Calculated properties

Q: What does r²SCAN give for orthorhombic Er7Ir2Po2 in Imm2, no. 44 (metal: Ca)?
A: The reduction limit against Ca is 0.48 V and the capacity for Ca of the first step of reduction is 51 mAh/g.

Q: What does r²SCAN give for CaZrBi in P4/nmm (metal: Ca)?
A: The reduction limit against Ca is 0.48 V, the capacity for Ca of the first step of reduction is 24 mAh/g, the oxidation limit against Ca is 0.49 V and the capacity for Ca of the first step of oxidation is 26 mAh/g.